Q: What does harmonic transition-state theory on rev-vdW-DF2 give for the reaction MoO2I2* + Si* → MoO2I* + SiI* on Mo(110) (remark: this method missed its lab check on barriers)?
A: The lg(k_f/s⁻¹) at 200 °C, site-normalised, unit coverages is -2.4, the lg(k_f/s⁻¹) at 300 °C, site-normalised, unit coverages is 0.3 and the lg(k_f/s⁻¹) at 400 °C, site-normalised, unit coverages is 2.2.

Task: estimate the harmonic transition-state theory on r2SCAN+rVV10//rev-vdW-DF2 result for the reaction Ru(PhEt)(chd)* + O* → Ru(chd)* + cyclo[C(CH2CH3)(O)CHCHCHCHCH]* on Ru(0001) (PhEt: ethylbenzene, chd: 1,3-cyclohexadiene) (remark: the same calculation in rev-vdW-DF2 missed its lab check on barriers; the path may rise further; only an estimate, as no saddle converged).
Answer: lg(k_f/s⁻¹) at 200 °C, site-normalised, unit coverages -10.0, lg(k_f/s⁻¹) at 300 °C, site-normalised, unit coverages -5.9, lg(k_f/s⁻¹) at 400 °C, site-normalised, unit coverages -3.0 and log10 of the site-normalized backward rate constant in s⁻¹ at unit coverages, 300 °C -15.0